First-principles data

- clean Y2O3(111) surface of the bixbyite phase, ligand transfer O* + MoF6 → O-MoF5* + F*, which hands F to a top Y atom (originally bonded to 5 O), 1.94 nm² cell: RPBE//r2SCAN+rVV10 (remark: not checked against measurements; its electronic state is in doubt) E(product) − E(separated reactants) -1.84 eV
- amorphous Si2N2O with NH2, OH and NH surface densities of 1.7, 3.4 and 3.4 nm⁻², respectively, etch step (*NH)(*O)Si(OH)2 + H2O(g) + H2O(g) → (*NH)Si(OH)3 + *OH + H2O(g) (H2O breaking the Si-O back bond, with a second H2O as the proton's relay; once the site has reacted with 1 H2O), at the Si that starts bonded to O at 1.62, O at 1.63, O at 1.66 and N at 1.71 Å, whose 1.66 Å bond breaks, 1.18 nm² cell: RPBE//r2SCAN+rVV10 (remark: not checked against measurements; its edge-sharing tetrahedra may be unusually reactive; one patch of a glass that a learned potential made; one site of one small amorphous model; the surface is metastable, as it has a lower form) net energy change from isolated reactants to isolated products 0.55 eV, ΔE (separated reactants → adsorbed products) 0.37 eV
- the reaction AlH(CH3)2* → Al(CH3)2* + H* on Al-terminated RuAl(100) precovered with 1.9 dmbd per nm², 1.61 nm² cell, dmbd: 2,3-dimethylbutadiene: rev-vdW-DF2 (remark: this method puts whole depositions too far uphill; the program warned about an electronic state) surface reaction energy ΔE, each adsorbate in its own cell 0.35 eV
- reaction Hf(N(CH3)2)3(NH3)(Cp)* → Hf(HN(CH3)2)(N(CH3)2)2(NH2)(Cp)* on Hf/N-terminated HfN(100): rev-vdW-DF2 (remark: this method puts whole depositions too far uphill) surface reaction energy ΔE, each adsorbate in its own cell -0.80 eV
- bare GaSb(110), reaction As(CH3)3(g) → As(CH3)2* + CH3* (dissociative adsorption; As(CH3)2 goes to the Sb atom and CH3 to the Ga atom) at two bonded surface atoms (bare Ga and bare Sb), 1.58 nm² cell: r2SCAN+rVV10 (remark: not checked against measurements; one fragment hasn't reached its own site; other bonds change too) energy of the product relative to the separated reactants 1.21 eV
- the reaction CH4* → CH3* + H* on Ir(211) precovered with 8.2 CH3 per nm², 1.09 nm² cell: rev-vdW-DF2 (remark: not checked against measurements) surface reaction energy ΔE, each adsorbate in its own cell 0.73 eV
- amorphous WO3, reaction W-O + H2O → W-OH + H-O of one molecule with one W-O bond, at one 1.76 Å bond picked for a low transition state, with the attacked W bonded to 5 O, and the leaving O to 2 W at an angle of 126° to the bond: r2SCAN+rVV10 (remark: this method missed its lab check on reaction energies; a learned potential made the glass; other bonds change too; its cells are open ones, with large voids; the search is unsure in glasses with a metal) overall reaction energy from the free gas molecule and guest-free glass to the product (negative if downhill) -1.19 eV
- dissociation of adsorbed Al(C2H5)F into adsorbed AlF and C2H5 on the Al-terminated Ni2Al3(10-11) surface: rev-vdW-DF2 (remark: this method puts whole depositions too far uphill) surface reaction energy ΔE, each adsorbate in its own cell -0.36 eV
- formation of Al(N(CH3)2)2Cl* and Ti(CH3)Cl2* from Al(N(CH3)2)2* and Ti(CH3)Cl3* on the Al termination of Al3Ti(110): optB88-vdW//rev-vdW-DF2 (remark: this method puts whole depositions too far uphill) surface reaction energy ΔE, each adsorbate in its own cell 0.02 eV
- elementary step SiICH3* + * → SiCH3* + I* on Mo5Si3(110) with Si termination: rev-vdW-DF2 (remark: not checked against measurements) surface reaction energy ΔE, each adsorbate in its own cell -0.68 eV
- C2H2* → CHC* + H* on the Mo/Si-terminated (110) surface of tetragonal MoSi2: optB88-vdW//rev-vdW-DF2 (remark: not checked against measurements) surface reaction energy ΔE, each adsorbate in its own cell 1.11 eV
- hydroxylated α-Al2O3(1-102), with 4.1 terminal OH and 4.1 bridging OH per nm², etch step HCl(g) → Cl (on 1 Al) + H (on 1 OH) (HCl splitting its H-Cl bond, starting over Al and O), 1.22 nm² cell: RPBE//r2SCAN+rVV10 (remark: not checked against measurements) E(product) − E(separated reactants) -0.85 eV, reaction energy of the same dissociation, from separated reactants to the lowest product found (bonding may differ from the equation) -0.96 eV
- GaN(10-10) surface with one NH2 bonded to each topmost Ga atom and one H to each topmost N atom, reaction N-H* + WF6 → N-WF5* + HF (first ligand exchange), 0.99 nm² cell: HSE06-D3(BJ)//r2SCAN+rVV10 (remark: not checked against measurements; other bonds change too) net energy change from isolated reactants to isolated products -1.52 eV, energy of the adsorbed products relative to the separated reactants, prior to desorption -1.98 eV, desorption energy of the gas-phase product 0.46 eV
- OH-terminated α-cristobalite SiO2(101) with 4.9 OH nm⁻² as single silanols, reaction O-SiH2I* + H2O2 → O-SiHI(OH)* + H2O (oxidant's insertion; following O-H* + SiH2I2 → O-SiH2I* + HI; the grafted Si is bonded to one O of the surface), 1.63 nm² cell: RPBE//r2SCAN+rVV10 (remark: not checked against measurements; other bonds change too) net energy change from isolated reactants to isolated products -4.34 eV, energy of the adsorbed products relative to the separated reactants, prior to desorption -4.68 eV, desorption energy of the gas-phase product 0.34 eV
- the reaction Si3H8* → SiH3SiHSiH3* + H* on Ni/Si-terminated NiSi(111) precovered with 2.6 PF3 per nm², 1.16 nm² cell: rev-vdW-DF2 (remark: not checked against measurements; an adsorbed state may be short-lived) surface reaction energy ΔE, each adsorbate in its own cell -1.29 eV
- Si0.5Ge0.5(100)-(2×1), with one H on each dimer atom, etch step (*Ge)(*Si)GeH2 + H(g) → (*Ge)GeH3 + *Si• (H• breaking the Ge-Si back bond, from the Ge side; once the site has reacted with 1 H2), at a site with one Ge that starts bonded to H at 1.53, H at 1.54, Si at 2.39 and Ge at 2.43 Å, whose 2.39 Å bond breaks, 1.22 nm² cell: r2SCAN+rVV10 (remark: not checked against measurements; one random arrangement of the alloy) E(product) − E(separated reactants) -0.94 eV
- Si(001)-(2×1), bare except at the reaction site, reaction F* + H* → HF(g) (recombinative desorption) at the two atoms of one dimer (Si-F and Si-H), 2.36 nm² cell: RPBE//r2SCAN+rVV10 (remark: not checked against measurements) reaction energy ΔE_r to the isolated products 2.53 eV
- the reaction AlH3Cl* + NiCl* → AlH2Cl* + NiHCl* on Al-terminated NiAl(100): rev-vdW-DF2 (remark: this method puts whole depositions too far uphill) surface reaction energy ΔE, each adsorbate in its own cell -0.18 eV
- H/Ge(001)-(2×1), reaction GeCl4(g) + H* → GeCl3* + HCl(g) (exchange with a surface group; the two bonds swap partners) at a surface Sn atom next to Ge, 2.56 nm² cell: HSE06-D3(BJ)//r2SCAN+rVV10 (remark: not checked against measurements) E(separated products) − E(separated reactants) -0.78 eV
- surface AlH(CH3)2 splitting into AlH(CH3) and CH3, all adsorbed, on Al/Co-terminated CoAl(110) precovered with 3.3 CH2CHCH2 per nm², 0.91 nm² cell: rev-vdW-DF2 (remark: this method puts whole depositions too far uphill) surface reaction energy ΔE, each adsorbate in its own cell -0.73 eV
- elementary step CH2N* → HCN* + H* on the Si termination of Mo3Si(110) at 11.8 nm⁻² N precoverage, 1.35 nm² cell: r2SCAN+rVV10//rev-vdW-DF2 (remark: not checked against measurements; the surface itself rearranges; the layer rearranges into a higher form than its reference, and a lower one may exist; the layer has a lower arrangement that the search missed; may include a further rebuilding of the surface) surface reaction energy ΔE, each adsorbate in its own cell -0.60 eV
- conversion of adsorbed BH3 to adsorbed BH2 plus adsorbed hydrogen on Rh(211) covered beforehand by 1.7 hfac per nm², 1.78 nm² cell, hfac: hexafluoroacetylacetonate: r2SCAN+rVV10//rev-vdW-DF2 (remark: not checked against measurements; the layer has a lower arrangement that the search missed; the search may have missed a lower arrangement of the layer; the slab's lower magnetic state isn't used) surface reaction energy ΔE, each adsorbate in its own cell -0.40 eV
- *CH3CH2I → *CH2CH2I + *H on CO*-precovered Ru(0001), 9.8 CO* nm⁻², 1.02 nm² cell: r2SCAN+rVV10//rev-vdW-DF2 (remark: not checked against measurements; an adsorbed state may be short-lived) surface reaction energy ΔE, each adsorbate in its own cell 0.70 eV
- GaP(110), otherwise clean, reaction PH2* + H* → PH* + H2(g) (elimination from an adsorbed fragment; the group's H leaves with the other site's H, and its P atom bonds to that site) at two bonded surface atoms (Ga-PH2 and P-H), 1.25 nm² cell: rev-vdW-DF2//r2SCAN+rVV10 (remark: not checked against measurements; the surface rearranged as it relaxed) reaction energy ΔE with the products at infinite separation 1.00 eV, reaction energy excluding product desorption 0.97 eV, desorption energy of the gas-phase product 0.04 eV
- NH2/NH-terminated β-Si3N4(0001) (6.0 NH2/nm², 6.0 NH/nm²), etch step (*N)2Si(OH)2 + H2O(g) + H2O(g) → (*N)Si(OH)3 + *NH + H2O(g) (H2O breaking the Si-N back bond, with a second H2O as the proton's relay; once the site has reacted with 1 H2O; the site also has a dative bond to *NH2), 1.50 nm² cell: HSE06-D3(BJ)//r2SCAN+rVV10 (remark: not checked against measurements; includes the relief of any strain from the step before; other bonds change too) net energy change from isolated reactants to isolated products -0.99 eV, ΔE (separated reactants → adsorbed products) -1.71 eV
- m-HfO2(-111) fluorinated to 18.3 F per nm², etch step *HfF4 + *O + HF(g) + HF(g) → *HfF4-F + *O-H + HF(g) (HF splitting its H-F bond over HfF4 and O, with a second HF as the proton's relay), at a site where one Hf atom starts bonded to O at 1.96, O at 1.98, O at 2.22, F at 2.01, F at 2.05, F at 2.14, F at 2.34 Å, 1.31 nm² cell: rev-vdW-DF2//r2SCAN+rVV10 (remark: not checked against measurements; an adsorbed atom ends beneath the surface; other bonds change too; the surface is metastable, as it has a lower form) overall reaction energy at the most favorable site found, separated reactants to separated products -0.17 eV
- Pt(CH2CHCH2)* + O* -> Pt(CH2CCH2)* + OH* on Pt (111): r2SCAN+rVV10//rev-vdW-DF2 (remark: this method puts whole depositions too far uphill) surface reaction energy ΔE, each adsorbate in its own cell 0.32 eV
- decomposition SiH3OCH(CH3)2* → CH3CH(CH3)O* + SiH3* on Si/Ti-terminated C54-structured TiSi2(131) (axes a < b < c): optB88-vdW//rev-vdW-DF2 (remark: not checked against measurements) surface reaction energy ΔE, each adsorbate in its own cell -0.78 eV
- amorphous-phase Nb2O5, reaction Nb-O + HCl → Nb-Cl + H-O of one molecule with one Nb-O bond, lowest found in a search over such bonds: r2SCAN+rVV10 (remark: this method missed its lab check on reaction energies; a learned potential made the glass; the search is unsure in glasses with a metal; the attacked bond doesn't fully break) overall reaction energy from the free gas molecule and guest-free glass to the product (negative if downhill) -1.20 eV
- SiH3N(CH3)2(ads) → N(CH3)2(ads) + SiH3(ads) on NbSi2(10-12) (Si termination, Si precoverage 13.7 nm⁻²), 1.53 nm² cell: optB88-vdW//rev-vdW-DF2 (remark: not checked against measurements; the surface itself rearranges; the layer rearranges into a higher form than its reference, and a lower one may exist; the layer has a lower arrangement that the search missed) surface reaction energy ΔE, each adsorbate in its own cell -0.59 eV
- adsorbed Zr(CH3)2 reacting with adsorbed H to give adsorbed Zr(CH3) plus adsorbed CH4 on the ZrSi2(021) surface (axes c < a < b) terminated by Si: RPBE//rev-vdW-DF2 (remark: this method puts whole depositions too far uphill) surface reaction energy ΔE, each adsorbate in its own cell -0.37 eV
- surface reaction CoH(PF3)4_ads → CoH(PF3)3_ads + PF3_ads at the Co/Si-terminated (110) surface of CoSi2: optB88-vdW//rev-vdW-DF2 (remark: this method puts whole depositions too far uphill) surface reaction energy ΔE, each adsorbate in its own cell -2.20 eV